At the r2SCAN level, Zn2Ca [P63/mmc] shows a mean on-site interatomic force constant (IFC) for Ca of 69 N/m and a mean on-site interatomic force constant (IFC) for Zn of 52 N/m.

At the HSE06 + spin-orbit coupling level, CB electrons in AlLiSi [F-43m] shows a thermopower S with 1e+18 carriers/cm³ at 600 K of -324 μV K⁻¹, a thermopower S with 1e+19 carriers/cm³ at 600 K of -323 μV K⁻¹, a thermopower S with 1e+20 carriers/cm³ at 600 K of -147 μV K⁻¹ and a thermopower S with 1e+21 carriers/cm³ at 600 K of -50 μV K⁻¹.